Computed values

ωB97X-D3(BJ) predicts that gaseous CoCp(CO)(OH2)⁻ (doublet, in loosely held pieces, anion of: aqua(carbonyl)(cyclopentadienyl)cobalt) has a shortest Co–C distance of 1.686 Å.